Calculated properties

C8H20BNaO4 (P21212) / r²SCAN+rVV10 shifted to the HSE06 gap / onset of direct absorption at 1 per μm 6.79 eV / computed onset above band gap 0.41 eV / onset of direct absorption at 10 per μm 8.30 eV / direct absorption at 589 nm 0.00 per μm / efficiency of an ideal solar cell 0.5 μm thick by direct absorption 0.0 %